Calculated properties

crystal; symmetry; case; functional; remark; result
orthorhombic Al₅As₂PSb₂; Imm2; -; vdW-DF2; -; mean electron effective mass 0.16 m_e
tetragonal AgInSc₂; P4/mmm; under 1 GPa; PET-OMAD-S (machine-learned potential); -; volume 20.3 Å³/atom
tetragonal AlBaSc; P4/nmm; -; HSE06; -; "density of states within about 0.2 eV of the Fermi level 0.323 states/eV per atom; shear modulus (Hill average) 19.37 GPa; Young's modulus (Hill average) 48.10 GPa; elastic constant C11 70.91 GPa; elastic constant C12 5.46 GPa; elastic constant C13 21.47 GPa"
triclinic CuGeHgNaSSe₃; P1; -; SevenNet-0 (machine-learned potential); -; bulk modulus 36 GPa
orthorhombic AlInN₂; Pmc2₁; (010)-plane biaxial strain: -0.8%; r2SCAN; -; "energy relative to the unstrained cell 1.780 meV/atom; mean in-plane stress, positive in tension -2.603 GPa"
tetragonal Hf₈In; I4/mmm; -; HSE06; -; density of states within about 0.4 eV of the Fermi level 0.697 states/eV per atom
orthorhombic Ba₂CuO₃; Immm; (001) biaxial strain, ε∥ = +1.5%, ε⊥ = 0; HSE06; -; theoretical band gap 0.00 eV
In3GaAlSb5; R3m; -; PET-OMAD-S (machine-learned potential); without LO-TO splitting; highest zone-center phonon frequency 310 cm-1